Simulation summary

DFT (r2SCAN) gives ordered Ti₀.₅Zr₀.₅B₂ [P6/mmm] a mean density of states in a window of roughly ±0.2 eV centred on E_F of 0.131 states/eV per atom, a modulus of rigidity (Hill average) of 250.4 GPa, a Young's modulus (Voigt–Reuss–Hill average) of 563.0 GPa, a C11 of 619.7 GPa, a C12 of 55.76 GPa and a C13 of 113.7 GPa.
DFT-PBEsol gives CaSn₃Se₄ [Pm-3m] (remark: doubtful) an E_mix (ref. SnSe and CaSe, both Fm-3m) of 12.56 meV atom⁻¹.
DFT-PBEsol gives CdSiAs₂ [P-4m2] a volume per atom of 23.9 Å³/atom.
PET-OMAD-S+D3(BJ) (machine-learned potential) predicts that ordered Mg₀.₅Zn₀.₅S [R3m] has a volume per atom of 20.2 Å³/atom.